Calculated properties

1. α-cristobalite SiO2(101) with a surface OCH3 density of 4.9 nm⁻², O atom (in CO; bonded to C) of reacted CO (turned into C2H3O (with CH3 from the slab, on O)), coverage = 0.61/nm2: r2SCAN ΔSCF on r2SCAN+rVV10 geometries (remark: its lab check passed, but had no case like this; other products may be lower) core-level O 1s binding energy (from the vacuum level of the adsorbate-free surface, calibrated to one measured line) 536.58 eV, core-level O 1s binding-energy shift (relative to the substrate's own line) -0.27 eV, initial-state part of the O 1s shift (relative to the substrate's own line) -0.45 eV, final-state (screening) part of the O 1s shift (relative to the substrate's own line) 0.18 eV